First-principles data

compound  system  theory  remark  lower bound on the uptake rate on Cu(111) relative to that on SiO2 at 150 °C, as log10  lower bound on the uptake rate on Cu(111) relative to that on SiO2 at 250 °C, as log10  lower bound on the uptake rate on Cu(111) relative to that on SiO2 at 350 °C, as log10  maximum log10 ratio of uptake rates, Cu(111) over SiO2, at 150 °C (upper bound)  maximum log10 ratio of uptake rates, Cu(111) over SiO2, at 250 °C (upper bound)  maximum log10 ratio of uptake rates, Cu(111) over SiO2, at 350 °C (upper bound)
clean (111) surface of copper in comparison with amorphous SiO2 bearing 4.1 OH per square nanometer  initial uptake of HfCl4 after the inhibitor bis(dimethylamino)dimethylsilane (100 Pa; a layer with a one-molecule gap in each cell wherever it stays), at 10 Pa precursor  transition-state theory on r2SCAN+rVV10 (no better than guessing on published processes)  this method missed its lab check on sticking probabilities; first steps on ideal surfaces, not a film's selectivity; one patch of a glass that a learned potential made; the limits are for a further step that takes 1 s or no time; the slab has a lower form; this approach missed its lab check on selectivity; uptake on SiO2 may be too high  -2.9  -5.0  -6.1  0.1  0.5  1.1